Computed values

At the BLYP level, Ag3NbO4 [Imm2] (remark: doubtful) shows a hole effective mass (harmonic mean over directions) of 1.495 m₀.
According to GGA-PBEsol, In1 S1 Te1 Y1 [R3m] has a hole effective mass (harmonic mean over directions) of 0.231 m₀, a Hill-averaged shear modulus GH of 16.66 GPa, an E_VRH of 42.93 GPa, a C11 of 61.70 GPa and a C12 of 22.51 GPa.
At the LDA level, Al3 As1 P2 [Imm2] shows a hole effective mass (harmonic mean over directions) of 0.349 m₀.
At the r²SCAN level, Ca1 O4 Se1 [Pmn2_1] shows a hole effective mass (harmonic mean over directions) of 2.634 m₀.
According to r2SCAN+D3(BJ)-ATM, Hf1 O5 Sc2 [C2/c] (remark: doubtful) has a hole effective mass (harmonic mean over directions) of 2.149 m₀.
At the TASK level, Ag1 O1 Se1 Y1 [R-3m] shows a hole effective mass (harmonic mean over directions) of 1.050 m₀.
At the TASK level, As1 Cs1 Ga1 H1 [P3m1] (remark: doubtful) shows a hole effective mass (harmonic mean over directions) of 0.274 m₀.
According to GGA-PBEsol, Al2 Ba1 O6 Ti1 [R-3] (remark: doubtful) has a hole effective mass (harmonic mean over directions) of 1.922 m₀.
According to r²SCAN, Cd1 Hg1 Se4 Zn2 [Amm2] has a hole effective mass (harmonic mean over directions) of 0.175 m₀.
At the TASK level, K2 Li1 P1 [R3m] (remark: doubtful) shows a hole effective mass (harmonic mean over directions) of 0.932 m₀.
At the GGA-PBEsol level, Be1 Mg4 S1 Se4 [R3m] shows a hole effective mass (harmonic mean over directions) of 0.615 m₀.
At the MS-B86bl level, Ag2 Bi1 Ga1 S4 [I-4] shows a hole effective mass (harmonic mean over directions) of 0.763 m₀.
According to r²SCAN, K2InBiI6 [R3] has a hole effective mass (harmonic mean over directions) of 0.236 m₀ and a highest Gamma-point phonon wavenumber of the calculated cell of 107.4 cm^-1.
According to r²SCAN, Ge3 Mg2 S3 Se2 [R-3m] has a hole effective mass (harmonic mean over directions) of 0.312 m₀.
At the GGA-PBEsol level, Ba1 Pb1 Te2 [R3m] shows a hole effective mass (harmonic mean over directions) of 0.853 m₀, a Hill-averaged shear modulus GH of 17.43 GPa, an E_VRH of 45.14 GPa, a C11 of 51.92 GPa and a C12 of 26.02 GPa.
At the GGA-PBEsol level, LaYCN2O2 [P3m1] (remark: doubtful) shows a hole effective mass (harmonic mean over directions) of 1.863 m₀.